[DFT (PBEsol)] tetragonal lithium indium oxide: heat of formation = -1.78 eV/atom
[PET-OMat-S (machine-learned potential)] Co₅Pt [P2/m]: heat of formation = -0.01 eV/atom
[r2SCAN+D3(BJ)-ATM] Li₃AlGa₂S₆ [C2]: heat of formation = -1.12 eV/atom
[revPBE] tetragonal Na3SbS4 [P-421c] (remark: doubtful: it includes the strain energy of another functional's geometry): heat of formation = -0.75 eV/atom
[PET-OMat-S (machine-learned potential)] CoNi [R3̄m]: heat of formation = 0.01 eV/atom
[DFT (PBE)] ZrNb₃N₄ [Pm3̄m]: heat of formation = -1.18 eV/atom
[PET-MAD-S 1.6 (machine-learned potential)] zinc-blende GaSb [F-43m]: heat of formation = -0.24 eV/atom; vs lab value: formation enthalpy = -41.8 kJ/mol (298 K)
[SevenNet-0 (machine-learned potential)] FePtNi₄ [P3m1]: heat of formation = 0.05 eV/atom
[PET-OMat-S (machine-learned potential)] Hf₂Ti₇ [Amm2]: heat of formation = 0.04 eV/atom
[DFT-LDA] Mg₄Zn₄Te₅Se₃ [Pm] (remark: doubtful: it includes the strain energy of another functional's geometry): heat of formation = -0.66 eV/atom
[r2SCAN+rVV10] WMoGeSi₃ [Pm] (remark: doubtful: it includes the strain energy of another functional's geometry): heat of formation = -0.30 eV/atom
[MACE-MPA-0 (machine-learned potential)] BaSrHfTiO₆ [P4/nmm]: heat of formation = -3.38 eV/atom
[MACE-MPA-0 (machine-learned potential)] Th2SiGeO8 [I-4m2]: heat of formation = -3.25 eV/atom
[DFT (PBEsol)] PdP2 [C2/c]: heat of formation = -0.47 eV/atom
[DFT (PBE)] Sn2SiC [R3m] (remark: doubtful: it includes the strain energy of another functional's geometry): heat of formation = 0.58 eV/atom
[SevenNet-0 (machine-learned potential)] NiAs-type SnCu: heat of formation = -0.03 eV/atom